[r2SCAN+U] NiCrTeO6 [P-31c]: n(Ni 3d) per atom summed over filled states = 8.2, occupied Ni 3d band center relative to the Fermi level = -2.90 eV, n(Cr 3d) per atom summed over filled states = 3.9, occupied Cr 3d band center relative to the Fermi level = -3.09 eV, n(Te 5s) per atom summed over filled states = 0.7, occupied Te 5s band center relative to the Fermi level = -10.04 eV
[DFT-r2SCAN] FeCoPt₆ [P4/mmm]: shortest Co–Pt distance = 2.74 Å, shortest Fe–Pt distance = 2.74 Å, distance between nearest platinum atoms = 2.74 Å
[DFT-r2SCAN] Zn₂Sn₃O₈ [C2/m]: n(Zn 3d) per atom summed over filled states = 10, occupied Zn 3d band centre relative to the VBM = -4.20 eV, n(Sn 5s) per atom summed over filled states = 0.7, occupied Sn 5s band centre relative to the VBM = -6.40 eV, n(Sn 5p) per atom summed over filled states = 0.9, occupied Sn 5p band centre relative to the VBM = -3.80 eV
[DFT-r2SCAN] YRhB₄ [Pbam]: zz component of the Y electric-field-gradient tensor in its principal axis system = -1.18 ×10²¹ V/m², yttrium electric field gradient (EFG) asymmetry parameter = 0.65, zz component of the Rh electric-field-gradient tensor in its principal axis system = 2.59 ×10²¹ V/m², rhodium electric field gradient (EFG) asymmetry parameter = 0.92